ScHfZn2 (P4/mmm); DFT-r2SCAN; Hf NQCC (absolute value) 470 MHz; highest nuclear quadrupole resonance frequency of hafnium 101 MHz; principal EFG component Vzz at the Zn site -0.29 ×10²¹ V/m²; EFG asymmetry (Zn) 0.00; Zn NQCC (absolute value) 0.856 MHz; highest nuclear quadrupole resonance frequency of zinc 0.257 MHz
Al3 Hf2 Ru1 (R3̄m, no. 166); DFT-r2SCAN; Ru NQCC (absolute value) 46.5 MHz; highest nuclear quadrupole resonance frequency of ruthenium 14.0 MHz; principal EFG component Vzz at the Al site -1.79 ×10²¹ V/m²; EFG asymmetry (Al) 0.10; Al NQCC (absolute value) 6.34 MHz; highest nuclear quadrupole resonance frequency of aluminum 1.90 MHz
Al1 Mg1 Pt1 (Pnma, no. 62); DFT-r2SCAN; Al NQCC (absolute value) 4.42 MHz; highest nuclear quadrupole resonance frequency of aluminum 1.24 MHz
Hf1 Mo1 V1 (Imma, no. 74); DFT-r2SCAN; V NQCC (absolute value) 1.26 MHz; highest nuclear quadrupole resonance frequency of vanadium 0.269 MHz; principal EFG component Vzz at the Mo site 7.23 ×10²¹ V/m²; EFG asymmetry (Mo) 0.38; Mo NQCC (absolute value) 3.85 MHz; highest nuclear quadrupole resonance frequency of molybdenum 1.12 MHz
Ga2 I8 Mg1 (C2/m, no. 12); r²SCAN+rVV10; Ga NQCC (absolute value) 11.8 MHz; highest nuclear quadrupole resonance frequency of gallium 6.52 MHz
Ir9 Ni1 V2 (P4/mmm, no. 123); DFT-r2SCAN; Ni NQCC (absolute value) 7.61 MHz; highest nuclear quadrupole resonance frequency of nickel 3.81 MHz
Pd3 Sb1 Sr1 (Imma, no. 74); DFT-r2SCAN; Sb NQCC (absolute value) 158 MHz; highest nuclear quadrupole resonance frequency of antimony 46.8 MHz
Ba2 O1 Sn1 Sr1 (Imma, no. 74); r²SCAN+rVV10; Sr NQCC (absolute value) 56.9 MHz; highest nuclear quadrupole resonance frequency of strontium 9.49 MHz; principal EFG component Vzz at the Sn site -5.49 ×10²¹ V/m²; EFG asymmetry (Sn) 0.05; principal EFG component Vzz at the O site 2.14 ×10²¹ V/m²; EFG asymmetry (O) 0.00